## Ru in P63/mmc, ordered alloy with Pd on 1 of 16 Ru sites, neutral Ru15Pd cell of symmetry P-6m2, in tension along [0001], other stresses relaxed
DFT (PBEsol) results
Cauchy stress at 10% tensile strain: 38.1 GPa
Cauchy stress at 11.2% tensile strain: 38.8 GPa
Cauchy stress at 12.5% tensile strain: 38.4 GPa
Cauchy stress at 15% tensile strain: 38.6 GPa
Cauchy stress at 17.5% tensile strain: 38.0 GPa

## InP in F-43m, cubic, ordered alloy with B on 1 of 8 In sites, charge-neutral In$_7$BP$_8$ cell with F-43m symmetry, under [111] uniaxial tensile stress, remaining stresses zero
RPBE results
remark: the structure may change to another form before the highest stress
Cauchy stress at 4.7% tensile strain: 1.26 GPa
Cauchy stress at 7.2% tensile strain: 2.74 GPa
Cauchy stress at 9.7% tensile strain: 4.27 GPa
Cauchy stress at 12.2% tensile strain: 5.59 GPa
Cauchy stress at 14.7% tensile strain: 6.67 GPa
Cauchy stress at 17.2% tensile strain: 7.47 GPa

## hexagonal TiSi$_2$ in P6$_2$22, hexagonal, C40 structure, uniaxial tension along [0001], all other stress components relaxed
DFT (PBEsol) results
Cauchy stress at 1% tensile strain: 3.92 GPa
Cauchy stress at 2.5% tensile strain: 9.37 GPa
Cauchy stress at 5% tensile strain: 17.2 GPa
Cauchy stress at 7.5% tensile strain: 23.5 GPa
Cauchy stress at 10% tensile strain: 28.4 GPa

## hexagonal Co in P6$_3$/mmc, hexagonal, uniaxial strain ⊥ (0001), zero transverse strain
DFT (PBEsol) results
remark: past the first instability in PBEsol
Cauchy stress at 12% tensile strain: 34.3 GPa
Cauchy stress at 15% tensile strain: 37.8 GPa
Cauchy stress at 18% tensile strain: 40.1 GPa
Cauchy stress at 21% tensile strain: 41.3 GPa
Cauchy stress at 24% tensile strain: 41.6 GPa
Cauchy stress at 27% tensile strain: 41.2 GPa